Relaxed structures from a DFT study of the aqueous cleavage of the Si-N bond of SiF3-NHSi(CH3)3 (a cluster model of SiCN) by water (helped by H3PO4); 3 further explicit waters

They can include metastable forms and fragments. Learned potentials proposed many of the starting structures.

The reactants' complex (3 C, 3 F, 21 H, 1 N, 8 O, 1 P and 2 Si atoms, singlet), relaxed in B3LYP-D4 in a continuum of water:
39
pbc="F F F"
C -2.433 -0.093 -1.199
Si -0.708 -0.159 -1.907
C -0.68 -1.08 -3.53
C -0.03 1.567 -2.111
N 0.329 -1.027 -0.768
Si 1.141 -2.465 -0.849
F 1.228 -3.204 0.564
F 2.659 -2.394 -1.35
F 0.468 -3.509 -1.85
O -3.004 0.762 2.431
O 1.428 2.444 1.281
P 0.385 1.618 2.086
O 0.461 2.134 3.589
O -1.007 2.128 1.619
O 0.583 0.139 1.983
O 3.12 -0.844 1.584
O 3.031 1.169 -0.217
O -1.609 -1.543 2.116
H -2.441 0.456 -0.245
H -2.822 -1.108 -1.014
H -3.12 0.419 -1.892
H 0.349 -1.219 -3.901
H -1.232 -0.497 -4.286
H -1.157 -2.068 -3.45
H 0.977 1.548 -2.559
H 0.037 2.08 -1.139
H -0.686 2.164 -2.766
H 0.438 -0.553 0.14
H -2.637 -0.155 2.316
H -3.744 0.826 1.807
H 2.054 1.925 0.634
H 1.25 1.844 4.08
H -1.833 1.599 1.948
H 3.714 -0.666 2.329
H 2.23 -0.548 1.884
H 3.194 0.375 0.358
H 2.577 0.824 -1.002
H -1.73 -1.877 1.214
H -0.78 -1.012 2.072

The products' complex (3 C, 3 F, 21 H, 1 N, 8 O, 1 P and 2 Si atoms, singlet), relaxed in B3LYP-D4 in a continuum of water:
39
pbc="F F F"
C -0.181 -1.068 2.51
Si 0.742 0.538 2.493
C 2.582 0.331 2.596
C 0.055 1.798 3.666
N 0.473 1.259 0.811
Si -2.836 -0.066 -0.756
F -2.523 -0.376 -2.416
F -3.218 0.169 0.882
F -4.435 -0.01 -1.119
O -0.639 -0.298 -4.352
O 2.706 -2.319 -1.446
P 1.358 -1.559 -1.77
O 1.501 -0.126 -1.392
O 0.279 -2.346 -0.957
O 1.117 -1.794 -3.294
O -2.118 -1.552 -0.408
O 0.022 1.786 -2.709
O -1.939 1.329 -0.759
H -1.265 -0.903 2.418
H 0.149 -1.727 1.692
H 0.007 -1.585 3.466
H 3.1 1.296 2.477
H 2.861 -0.088 3.577
H 2.943 -0.358 1.815
H 0.579 2.763 3.567
H -1.019 1.963 3.483
H 0.174 1.45 4.705
H 0.881 2.199 0.734
H -0.34 0.584 -4.029
H 0.393 -1.2 -3.749
H 2.716 -3.274 -1.637
H -0.519 1.351 0.515
H -0.655 -1.964 -0.829
H 0.917 0.687 0.056
H -2.163 -1.788 0.532
H 0.661 1.193 -2.247
H -1.425 -0.457 -3.787
H -1.397 1.518 -1.556
H 0.457 2.648 -2.784

An intermediate (3 C, 3 F, 21 H, 1 N, 8 O, 1 P and 2 Si atoms, singlet), relaxed in B3LYP-D4 in a continuum of water:
39
pbc="F F F"
C 2.202 -1.868 -0.008
Si 0.379 -2.156 0.182
C -0.309 -1.787 1.867
C -0.072 -3.89 -0.337
N -0.499 -1.112 -1.052
Si -0.41 0.795 -1.22
F -0.374 2.493 -1.411
F -1.345 0.66 -2.609
F 1.033 0.629 -2.098
O 3.529 1.279 -1.152
O 0.459 0.899 0.298
P 1.143 1.879 1.272
O 2.678 1.553 1.296
O 1.007 3.33 0.634
O 0.599 1.835 2.655
O -1.973 0.91 -0.274
O -3.98 2.26 -1.267
O -2.064 1.292 2.292
H 2.505 -0.876 0.349
H 2.748 -2.629 0.574
H 2.505 -1.97 -1.063
H 0.067 -0.84 2.275
H -0.027 -2.601 2.554
H -1.41 -1.741 1.835
H 0.264 -4.101 -1.366
H -1.161 -4.051 -0.29
H 0.409 -4.622 0.333
H -0.236 -1.471 -1.978
H 2.678 1.052 -1.584
H 3.801 2.12 -1.551
H -3.681 3.098 -1.658
H 3.085 1.471 0.368
H 0.504 3.307 -0.215
H -2.735 1.424 -0.687
H -1.979 1.06 0.733
H -4.421 1.792 -1.995
H -1.497 -1.343 -0.982
H -2.295 0.451 2.716
H -1.128 1.47 2.561

An intermediate (3 C, 3 F, 21 H, 1 N, 8 O, 1 P and 2 Si atoms, singlet), relaxed in B3LYP-D4 in a continuum of water:
39
pbc="F F F"
C -3.222 0.503 1.963
Si -1.405 0.074 2.043
C -1.179 -1.778 2.029
C -0.628 0.837 3.56
N -0.713 0.778 0.556
Si 0.966 1.113 0.248
F 0.572 2.473 -0.722
F 1.468 -0.193 1.233
F 1.91 2.097 1.153
O -0.4 2.597 -3.256
O 1.712 0.419 -1.106
P 1.976 -0.989 -1.731
O 1.903 -0.776 -3.285
O 1.009 -2.015 -1.231
O 3.475 -1.353 -1.51
O -1.339 -1.022 -1.356
O 3.976 -1.348 1.026
O -0.633 -0.016 -3.66
H -3.69 0.079 1.059
H -3.374 1.595 1.947
H -3.753 0.1 2.841
H -1.647 -2.218 2.925
H -0.114 -2.054 2.026
H -1.655 -2.229 1.144
H -0.733 1.934 3.543
H -1.124 0.463 4.471
H 0.444 0.595 3.632
H -1.297 1.552 0.227
H 0.275 3.005 -3.82
H -0.014 2.597 -2.354
H -1.134 -0.222 -4.464
H 0.975 -0.524 -3.577
H -0.481 -1.582 -1.283
H -1.236 -0.582 -2.267
H -1.183 -0.291 -0.638
H 4.007 -2.233 1.425
H 3.128 -0.959 1.326
H -0.584 0.983 -3.595
H 3.743 -1.408 -0.523

An intermediate (3 C, 3 F, 21 H, 1 N, 8 O, 1 P and 2 Si atoms, singlet), relaxed in B3LYP-D4 in a continuum of water:
39
pbc="F F F"
C -1.742 3.065 2.064
Si -1.976 1.392 1.264
C -3.23 1.52 -0.12
C -2.539 0.13 2.521
N -0.501 0.839 0.468
Si 1.092 0.68 1.074
F 2.131 1.933 1.198
F 1.776 -0.764 1.426
F 0.622 0.861 2.679
O 3.189 -3.588 0.111
O 1.741 0.474 -0.656
P 1.905 -0.532 -1.776
O 1.185 -0.038 -3.067
O 1.36 -1.941 -1.372
O 3.371 -0.7 -2.211
O -1.087 -1.811 -0.695
O 4.943 -1.633 -0.504
O -1.419 -0.104 -2.927
H -1.399 3.807 1.324
H -0.997 3.021 2.874
H -2.692 3.426 2.493
H -4.194 1.9 0.255
H -3.41 0.536 -0.584
H -2.88 2.208 -0.909
H -1.804 0.016 3.332
H -3.5 0.436 2.969
H -2.685 -0.855 2.048
H -0.536 0.982 -0.541
H 2.922 -3.671 1.039
H 2.448 -3.123 -0.326
H -1.839 0.707 -2.594
H 0.17 -0.017 -3.03
H 0.361 -1.971 -1.078
H -1.426 -1.385 -1.512
H -1.016 -1.051 -0.074
H 4.392 -2.383 -0.149
H 5.07 -1.024 0.241
H -1.857 -0.293 -3.773
H 4.054 -1.05 -1.484

An intermediate (3 C, 3 F, 21 H, 1 N, 8 O, 1 P and 2 Si atoms, singlet), relaxed in B3LYP-D4 in a continuum of water:
39
pbc="F F F"
C -2.421 0.524 -0.009
Si -1.629 -1.136 0.253
C -0.671 -1.721 -1.228
C -2.875 -2.398 0.817
N -0.411 -1.039 1.637
Si 0.412 0.602 2.151
F -1.023 1.102 2.734
F 1.368 -0.244 3.163
F 1.133 2.034 2.615
O -1.273 3.65 -1.729
O 1.617 1.158 -1.772
P 1.617 1.828 -0.357
O 3.105 1.817 0.108
O 1.028 3.191 -0.322
O 0.845 0.792 0.551
O 4.052 -0.449 0.806
O 2.084 -2.36 0.762
O -0.586 1.406 -3.092
H -1.687 1.302 -0.259
H -2.989 0.844 0.877
H -3.126 0.44 -0.854
H -1.34 -1.774 -2.102
H -0.258 -2.728 -1.053
H 0.155 -1.038 -1.468
H -3.384 -2.068 1.738
H -3.643 -2.546 0.039
H -2.396 -3.37 1.014
H -0.832 -1.455 2.476
H -0.947 2.237 -2.685
H -2.027 3.491 -1.142
H 2.36 -3.166 1.228
H 3.498 0.899 0.361
H -0.476 3.543 -1.154
H 0.749 1.234 -2.313
H 4.759 -0.751 0.214
H 1.906 -2.649 -0.147
H 3.357 -1.154 0.77
H 0.376 -1.669 1.396
H -0.43 1.619 -4.024

An intermediate (3 C, 3 F, 21 H, 1 N, 8 O, 1 P and 2 Si atoms, singlet), relaxed in B3LYP-D4 in a continuum of water:
39
pbc="F F F"
C 1.926 2.838 -0.495
Si 1.95 1.032 -0.08
C 2.883 0.639 1.472
C 2.398 -0.062 -1.508
N 0.196 0.589 0.361
Si -1.13 0.786 -0.833
F -0.792 1.217 -2.349
F -2.606 0.318 -0.396
F -1.401 2.353 -0.376
O -0.81 1.63 2.816
O -0.813 -0.963 -1.427
P -0.84 -2.436 -0.61
O -0.3 -2.099 0.75
O -2.37 -2.805 -0.553
O -0.129 -3.39 -1.495
O -3.818 -1.931 1.422
O -0.332 -1.244 -3.858
O -1.713 -1.072 2.883
H 1.507 3.428 0.336
H 2.957 3.184 -0.676
H 1.336 3.04 -1.402
H 3.954 0.864 1.335
H 2.512 1.24 2.319
H 2.787 -0.427 1.731
H 3.471 0.058 -1.733
H 1.831 0.197 -2.414
H 2.214 -1.122 -1.271
H -0.064 1.121 1.221
H -0.199 1.861 3.534
H -1.444 2.364 2.779
H 0.507 -0.809 -4.089
H -3.154 -1.51 2.029
H -2.922 -2.427 0.215
H -4.39 -1.206 1.124
H -0.596 -1.072 -2.463
H -0.182 -2.189 -4.028
H 0.205 -0.414 0.661
H -1.474 -0.122 2.896
H -1.154 -1.461 2.172

An intermediate (3 C, 3 F, 21 H, 1 N, 8 O, 1 P and 2 Si atoms, singlet), relaxed in B3LYP-D4 in a continuum of water:
39
pbc="F F F"
C 1.99 2.061 -1.616
Si 0.297 2.253 -0.88
C 0.274 3.395 0.58
C -1.012 2.619 -2.142
N -0.1 0.554 -0.248
Si -1.687 0.191 0.59
F -2.817 1.363 0.629
F -2.308 -0.372 -0.869
F -1.014 0.852 2.023
O 0.399 -1.279 -2.438
O 1.559 -1.319 1.404
P 1.257 -1.501 2.939
O -0.142 -2.212 3.047
O 1.096 -0.009 3.45
O 2.288 -2.204 3.725
O -1.877 -1.26 1.358
O -1.993 -3.504 -0.074
O 0.733 -3.008 -0.367
H 2.334 3.025 -2.025
H 1.987 1.323 -2.434
H 2.716 1.734 -0.854
H 0.607 4.396 0.259
H 0.96 3.042 1.367
H -0.733 3.49 1.01
H -2.011 2.683 -1.683
H -0.797 3.586 -2.626
H -1.034 1.843 -2.923
H -0.005 -0.083 -1.065
H 1.157 -1.016 -2.985
H -0.31 -1.49 -3.066
H -1.014 -3.495 -0.179
H -0.86 -1.841 2.435
H 0.368 0.476 2.993
H -2.076 -2.057 0.792
H 1.268 -2.052 0.758
H -2.183 -4.27 0.489
H 0.662 0.27 0.387
H 0.678 -2.452 -1.186
H 1.344 -3.732 -0.574

An intermediate (3 C, 3 F, 21 H, 1 N, 8 O, 1 P and 2 Si atoms, singlet), relaxed in B3LYP-D4 in a continuum of water:
39
pbc="F F F"
C -2.542 0.02 0.933
Si -2.475 -0.519 -0.844
C -2.397 0.861 -2.087
C -3.898 -1.661 -1.234
N -0.994 -1.577 -1.063
Si 0.851 -1.045 -0.791
F 0.587 -1.383 0.867
F 0.893 -0.605 -2.417
F 1.301 -2.638 -1.111
O 2.312 -1.88 2.876
O 2.664 0.598 3.492
P 2.398 1.549 2.273
O 0.96 1.661 1.891
O 2.906 2.961 2.771
O 3.324 1.126 1.099
O 2.521 -0.579 -0.509
O 1.037 2.576 -2.076
O 0.351 0.67 -0.418
H -1.735 0.719 1.191
H -3.507 0.517 1.123
H -2.477 -0.853 1.603
H -2.157 0.467 -3.088
H -1.651 1.623 -1.824
H -3.385 1.347 -2.147
H -3.835 -2.037 -2.268
H -3.913 -2.527 -0.553
H -4.856 -1.126 -1.125
H -1.128 -2.403 -0.467
H 3.126 -2.283 2.535
H 1.72 -1.792 2.096
H 2.557 -0.399 3.283
H -1.03 -1.955 -2.017
H 3.816 2.988 3.115
H 2.967 0.385 0.416
H 3.139 -1.324 -0.537
H 0.392 2.67 -2.795
H 1.02 3.431 -1.617
H 0.534 1.037 0.507
H 0.603 1.382 -1.084
